When orthorhombic mercury tin sulfide (HgSnS) (space group Cmcm, #63) is calculated with HSE06 + SOC, the undoped conductivity over relaxation time (c, 300 K) is 100 ×10¹⁸ per Ω m s, the undoped conductivity over relaxation time (c, 600 K) is 110 ×10¹⁸ per Ω m s and the undoped conductivity over relaxation time (c, 900 K) is 120 ×10¹⁸ per Ω m s. When triclinic BaCu2SnSeS3 (space group P1, #1) is calculated with r2SCAN + SOC (remark: The undoped crystal's own electrons and holes change the coefficient by 10 μV/K or more up to 10¹⁸ per cm³ at 900 K, and the second set's often at heavier doping and lower temperature too. Those values hang on the gap, and on giving electrons and holes the same relaxation time. r2SCAN usually makes a gap too narrow. HSE06 gives these bands a gap of 1.97 eV), the undoped conductivity over relaxation time (600 K) is 9.3e-05 ×10¹⁸ per Ω m s and the undoped conductivity over relaxation time (900 K) is 0.0068 ×10¹⁸ per Ω m s. When tetragonal calcium tungsten nitride (Ca3W2N6) (space group I4/mmm, #139) is calculated with r2SCAN + SOC (remark: The undoped crystal's own electrons and holes change the coefficient by 10 μV/K or more up to 10²¹ per cm³ at 300 K, up to 10²¹ at 600 K and up to 10²¹ at 900 K, and the second set's often at heavier doping and lower temperature too. Those values hang on the overlap, and on giving electrons and holes the same relaxation time. r2SCAN can close a real gap. HSE06 gives these bands no gap), the undoped conductivity over relaxation time (a, 300 K) is 150 ×10¹⁸ per Ω m s, the undoped conductivity over relaxation time (a, 600 K) is 150 ×10¹⁸ per Ω m s, the undoped conductivity over relaxation time (a, 900 K) is 150 ×10¹⁸ per Ω m s, the undoped conductivity over relaxation time (c, 300 K) is 0.044 ×10¹⁸ per Ω m s, the undoped conductivity over relaxation time (c, 600 K) is 0.045 ×10¹⁸ per Ω m s and the undoped conductivity over relaxation time (c, 900 K) is 0.048 ×10¹⁸ per Ω m s. When tetragonal Cd2SeS (space group I-42d, #122) is calculated with r2SCAN + SOC, the undoped conductivity over relaxation time (900 K) is 0.0029 ×10¹⁸ per Ω m s. We ran HSE06 + SOC on orthorhombic calcium silver silicide (Ca2AgSi3) (space group Fmmm, #69) and found that its undoped conductivity over relaxation time (c, 300 K) is 75 ×10¹⁸ per Ω m s, its undoped conductivity over relaxation time (c, 600 K) is 75 ×10¹⁸ per Ω m s and its undoped conductivity over relaxation time (c, 900 K) is 76 ×10¹⁸ per Ω m s. We ran r2SCAN + SOC on perovskite CaZrS3 (space group Pnma, #62) and found that its undoped conductivity over relaxation time (900 K) is 0.00072 ×10¹⁸ per Ω m s. We ran r2SCAN + SOC on orthorhombic Ag2SnSe2S (space group Cmc2_1, #36) (remark: The undoped crystal's own electrons and holes change the coefficient by 10 μV/K or more up to 10¹⁸ per cm³ at 300 K, up to 10¹⁹ at 600 K and up to 10²⁰ at 900 K, and the second set's often at heavier doping and lower temperature too. Those values, of which some even have their sign reversed, hang on the gap, and on giving electrons and holes the same relaxation time. r2SCAN usually makes a gap too narrow. HSE06 gives these bands a gap of 0.80 eV) and found that its undoped conductivity over relaxation time (c, 300 K) is 0.022 ×10¹⁸ per Ω m s, its undoped conductivity over relaxation time (c, 600 K) is 0.56 ×10¹⁸ per Ω m s and its undoped conductivity over relaxation time (c, 900 K) is 1.9 ×10¹⁸ per Ω m s. When monoclinic LaAs2P3 (space group P2_1/m, #11) is calculated with r2SCAN + SOC (remark: The undoped crystal's own electrons and holes change the coefficient by 10 μV/K or more up to 10²⁰ per cm³ at 300 K, up to 10²⁰ at 600 K and up to 10²⁰ at 900 K, and the second set's often at heavier doping and lower temperature too. Those values, of which some even have their sign reversed, hang on the overlap, and on giving electrons and holes the same relaxation time. r2SCAN can close a real gap. HSE06 gives these bands a gap of 0.09 eV), the undoped conductivity over relaxation time (best conducting, 300 K) is 6.2 ×10¹⁸ per Ω m s, the undoped conductivity over relaxation time (best conducting, 600 K) is 12 ×10¹⁸ per Ω m s, the undoped conductivity over relaxation time (best conducting, 900 K) is 19 ×10¹⁸ per Ω m s, the undoped conductivity over relaxation time (second, 300 K) is 6.0 ×10¹⁸ per Ω m s, the undoped conductivity over relaxation time (second, 600 K) is 11 ×10¹⁸ per Ω m s and the undoped conductivity over relaxation time (second, 900 K) is 17 ×10¹⁸ per Ω m s. We ran r2SCAN + SOC on rhombohedral ZnSnSbAs (space group R3m, #160) (remark: The undoped crystal's own electrons and holes change the coefficient by 10 μV/K or more up to 10¹⁹ per cm³ at 300 K, up to 10²⁰ at 600 K and up to 10²⁰ at 900 K, and the second set's often at heavier doping and lower temperature too. Those values, of which some even have their sign reversed, hang on the overlap, and on giving electrons and holes the same relaxation time. r2SCAN can close a real gap. HSE06 gives these bands a gap of 0.24 eV) and found that its undoped conductivity over relaxation time (a, 300 K) is 1.5 ×10¹⁸ per Ω m s, its undoped conductivity over relaxation time (a, 600 K) is 3.7 ×10¹⁸ per Ω m s, its undoped conductivity over relaxation time (a, 900 K) is 7.1 ×10¹⁸ per Ω m s, its undoped conductivity over relaxation time (c, 300 K) is 0.95 ×10¹⁸ per Ω m s, its undoped conductivity over relaxation time (c, 600 K) is 3.0 ×10¹⁸ per Ω m s and its undoped conductivity over relaxation time (c, 900 K) is 6.1 ×10¹⁸ per Ω m s. We ran r2SCAN + SOC on trigonal lanthanum silver zinc arsenide (LaAgZnAs2) (space group P3m1, #156) (remark: The undoped crystal's own electrons and holes change the coefficient by 10 μV/K or more up to 10¹⁸ per cm³ at 600 K and up to 10¹⁹ at 900 K, and the second set's often at heavier doping and lower temperature too. Those values hang on the gap, and on giving electrons and holes the same relaxation time. r2SCAN usually makes a gap too narrow. HSE06 gives these bands a gap of 0.71 eV) and found that its undoped conductivity over relaxation time (a, 300 K) is 4.9e-05 ×10¹⁸ per Ω m s, its undoped conductivity over relaxation time (a, 600 K) is 0.026 ×10¹⁸ per Ω m s, its undoped conductivity over relaxation time (a, 900 K) is 0.34 ×10¹⁸ per Ω m s, its undoped conductivity over relaxation time (c, 300 K) is 3.8e-05 ×10¹⁸ per Ω m s, its undoped conductivity over relaxation time (c, 600 K) is 0.020 ×10¹⁸ per Ω m s and its undoped conductivity over relaxation time (c, 900 K) is 0.23 ×10¹⁸ per Ω m s. We ran r2SCAN + SOC on monoclinic Sr2AlSiP (space group P2_1/m, #11) (remark: The undoped crystal's own electrons and holes change the coefficient by 10 μV/K or more up to 10¹⁸ per cm³ at 600 K and up to 10¹⁹ at 900 K, and the second set's often at heavier doping and lower temperature too. Those values hang on the gap, and on giving electrons and holes the same relaxation time. r2SCAN usually makes a gap too narrow. HSE06 gives these bands a gap of 0.73 eV) and found that its undoped conductivity over relaxation time (300 K) is 0.00066 ×10¹⁸ per Ω m s, its undoped conductivity over relaxation time (600 K) is 0.13 ×10¹⁸ per Ω m s and its undoped conductivity over relaxation time (900 K) is 0.91 ×10¹⁸ per Ω m s. We ran HSE06 + SOC on SrCuScSe3 (space group P21/m) and found that its undoped conductivity over relaxation time (600 K) is 3.6e-05 ×10¹⁸ per Ω m s and its undoped conductivity over relaxation time (900 K) is 0.0036 ×10¹⁸ per Ω m s.